DFT results

cubic TiPtSi in F-43m, no. 216 / GGA-PBEsol / formation energy from the elements: -0.99 eV/atom